Calculated properties

Crystal	Space group	System	Theory	Remark	Average Fermi velocity [10⁵ m/s]
CaLaNi intermetallic	I4mm	-	BLYP	doubtful	2.608
Ti3Sn	Pm-3m	-	WC	doubtful	1.845
ordered YTe0.5Se0.5	R3m	uniaxially strained by -1.5% along [11-20]	LDA	doubtful	2.915
alpha-tantalum hemicarbide	P-3m1	-	LDA (VWN)	doubtful	3.964